Computed values

compound & space group & case & method & remark & activation energy for net-transport (not tracer) diffusion of Hf along the b axis at 300 °C [eV] & log10 of the mass-transport (non-tracer) diffusion coefficient of Hf along the b axis in cm²/s at 100 °C & log10 of the mass-transport (non-tracer) diffusion coefficient of Hf along the b axis in cm²/s at 300 °C & log10 of the mass-transport (non-tracer) diffusion coefficient of Hf along the b axis in cm²/s at 400 °C \\
\hline
hafnium disilicide (HfSi2) & Cmcm & Si-rich by 0.2 at.% & PBEsol + transition-state theory with r2SCAN vibrations & the same calculation in r2SCAN missed its lab check on diffusion in compounds; a lower path may exist & 6.49 & -87.2 & -56.6 & -48.1 \\
HfAl & Cmcm & Al-rich by 0.2 at.% & RPBE + transition-state theory with r2SCAN vibrations & the same calculation in r2SCAN missed its lab check on diffusion in compounds; a lower path may exist & 3.83 & -54.4 & -36.6 & -31.5 \\
hafnium monosilicide (HfSi) & Pnma & Hf-rich by 0.2 at.% & PBEsol + transition-state theory with r2SCAN vibrations & the same calculation in r2SCAN missed its lab check on diffusion in compounds; a lower path may exist & 1.89 & -30.9 & -22.0 & -19.5 \\